formula	symmetry	system	functional	remark	result
oxygen vacancy (V_O) in amorphous indium gallium zinc oxide with In:Ga:Zn = 5:1:6	-	162-atom sample no. 3, Fermi level at the conduction band minimum, against ½O2	HISS	a learned potential made the glass; not checked against measurements; the highest saddle's energy is only estimated; corrected for the glass's own relaxation	combined formation (lowest) and long-range migration energy, E_f + Eb, in the +2 charge state 3.96 eV
reaction RuF* + H* → Ru* + HF* on Ru/Si-terminated CsCl-type RuSi(110)	-	-	r²SCAN+rVV10//rev-vdW-DF2	this method puts whole depositions too far uphill	reaction energy at infinite separation of the adsorbed species 0.95 eV
IGZO (InGaZnO4)	P2/m	Os_Ga, with its cations ordered, net spin 1 μB at charge +2 and 0 μB at charge +1	r²SCAN	the spin is unsure; such barriers missed their lab check, and real ones can be far lower	classical barrier to electron trapping by the defect in charge state +2, from configuration-coordinate curves 0.02 eV; Eb (Marcus), electron capture, q = +2 0.02 eV; classical barrier to hole trapping by the defect in charge state +1, from configuration-coordinate curves 0.07 eV; Marcus hole-capture barrier, q = +1 0.07 eV
NiSi2	Fm-3m	(311) surface, outer planes as cut: Ni/Si/Si/Ni at depths of 0.0/0.4/1.2/1.6 Å	rev-vdW-DF2	not checked against measurements; in this method the crystal is unstable against its neighbouring phases	surface energy γ (at mid-range chemical potentials) 1.79 J m-2; surface energy γ (Si-poor limit) 1.79 J m-2; surface energy γ (Si-rich limit) 1.78 J m-2
aqueous cleavage of the B-N bond of B(OH)2-NHBH2 (a cluster model of boron nitride) by acid hydrolysis with H3O⁺	-	3 further explicit waters, etchant at 1 mol/L, associative path	DLPNO-CCSD(T)/CBS//B3LYP-D4 plus ωB97M-V/SMD solvation	this method missed its lab check; probably too high, as the hydronium must stay beside the bond	activation free energy at 25 °C (largest rise from the reactants or any earlier minimum) 106.5 kJ mol⁻¹; log10(k_Eyring/s⁻¹) per bond at 25 °C with 1 mol/L etchant -5.9
dissociation of adsorbed SiH3OC(CH3)(CHC(CH3)(O)) into adsorbed acetylacetonate (acac) and adsorbed SiH3 on the Ni/Si-terminated (111) surface of NiSi	-	acac: acetylacetonate	optB88-vdW//rev-vdW-DF2	not checked against measurements; a lower, chelated state may have been missed	reaction energy at infinite separation of the adsorbed species -0.74 eV
β-silicon nitride	-	Pd_Si, net spin 3 μB at charge -1 and 2 μB at charge -2	HSE	the spin is unsure; such energies were too low in their lab check	classical (Franck-Condon) emission energy for radiative electron capture at charge -1 2.42 eV; vertical optical ionization energy, electron to the conduction band, initial charge state -2 3.82 eV; vertical transition energy for radiative hole capture, initial charge state -2 1.95 eV; vertical photoionisation energy for hole release from charge state -1 3.35 eV
anatase-type TiO2 with Ti-site co-doping by 1 Nd and 1 Ta per 8 formula units	-	lowest arrangement found, stress-free, space group P1	HSE06 on r²SCAN+rVV10 geometries	not checked against measurements; 4f levels left out	calculated band gap Eg 3.77 eV
missing oxygen atom in amorphous In-Ga oxide with an In-to-Ga atomic ratio of 1:1	-	180-atom sample no. 7, Fermi level at the conduction band minimum, against ½O2	HISS	a learned potential made the glass; not checked against measurements; corrected for the glass's own relaxation	combined formation (lowest) and long-range migration energy, E_f + Eb, in the +2 charge state 4.46 eV
a Si dangling bond (backed by one Ge, one O and one Si) near the interface of HfO2/SiO2 on Si0.75Ge0.25(001) strained to Si	-	0.6 Å into the Si0.75Ge0.25 from interface 1, the upper (001) face of Si0.75Ge0.25 against SiO2, total charge 0, reaction: Si-H + HF → Si-F + H2	r²SCAN+rVV10	one path at one site in one model; not checked against measurements	relative energy of the initial configuration (zero: neutral passivated defect alone + gaseous HF) 0.29 eV; energy of the activated complex (ref. charge-neutral passivated site alone and free HF) 1.05 eV; product-state energy referenced to the isolated neutral passivated defect and gaseous HF -1.31 eV; E(separated products) − E(separated reactants) -1.31 eV
reaction Mo(NH)* → Mo* + NH* on Mo/N-terminated β-Mo2N(001)	-	-	optB88-vdW//rev-vdW-DF2	this method puts whole depositions too far uphill; the program warned about an electronic state	reaction energy at infinite separation of the adsorbed species 0.08 eV
C49 HfSi2(001) with a flat, clean surface	-	primitive surface cell	PBEsol + Boltzmann transport	the same calculation in r2SCAN missed its lab check on pure metals	fraction of drift momentum lost in surface scattering, 1 - p (0 if specular) 0.282; (ρ_film − ρ0)·t/2 for a thick film with two identical surfaces, averaged over current directions 17.50 μΩ cm nm; one surface's contribution to (ρ − ρ0)d in a thick film with current along [100] 20.31 μΩ cm nm; one surface's contribution to (ρ − ρ0)d in a thick film with current along [010] 14.61 μΩ cm nm; diffuse scattering fraction 1 - p before relaxation (0 for specular scattering) 0.273; resistivity increase due to surface scattering times film thickness, per surface, for thick films with specularity set to zero 62.04 μΩ cm nm